First-principles data

## Si dangling bond (backed by two N and one O) near the interface of SiO2 on Si3N4, 0.7 Å into the amorphous Si3N4 from interface 2
HISS results
remark: one site in one model; shallow levels aren't counted; its depth differs with its charge
equilibrium charge state for E_F = E_VBM of a-Si₃N₄: 1 e
thermodynamically stable charge state for E_F at the a-Si₃N₄ CBM: -1 e